First-principles data

| Compound | Space group | System | lab value | Theory | Result |
|---|---|---|---|---|---|
| Hf-Cd-Ga compound HfCdGa2 | P4/mmm, #123 | - | - | GGA-PBEsol | bulk modulus B 109 GPa |
| Ba-Ca-Pb compound BaCaPb | Pnma, #62 | - | - | r²SCAN | a-axis length 8.951 Å; b-axis lattice constant 5.355 Å; c-axis lattice parameter 9.747 Å; calculated density 5.468 g/cm³; average nearest-neighbor distance 3.394 Å; shortest bond length from Ca to its first coordination sphere 3.280 Å |
| C5H5Cl3Ti | P21/m, #11 | pressurized to 1.5 GPa | - | rVV10 | directionally averaged hole effective mass (harmonic mean) 3.762 m_0 |
| Cs2Rb2KCuAs2 | R-3m, #166 | lattice fixed to that of Cs2Rb2KCuSb2 | - | DFT-LDA | calculated band-gap energy 0.00 eV |
| CCl3F3Ge | C2/m | +1% uniaxial strain along [100] | - | DD-r2SCANH | calculated direct band gap 9.328 eV |
| Hf3NbC2Si2 | P3m1 | - | - | GGA-PBEsol | density of states N(E) averaged over approximately EF ± 0.2 eV 0.452 states/eV per atom |
| Mg3SeTe2 | P-3m1, #164 | - | - | r²SCAN | shear sound speed (polycrystalline) 2.810 km s⁻¹; Debye temperature ΘD from the average sound velocity 319.9 K |
| NaCl-type potassium bromide | - | +3% strain applied along the [111] axis | unstrained KBr (Fm-3m): exciton binding energy = 0.7 eV; unstrained KBr (fcc, Fm-3m): refractive index = 1.5594 (at 589 nm) | G0W0+BSE | Eb^exc of the direct-exciton ground state 0.815 eV; energy of the first bright exciton 6.485 eV; refractive index at λ = 589 nm from the Bethe–Salpeter equation 1.665 |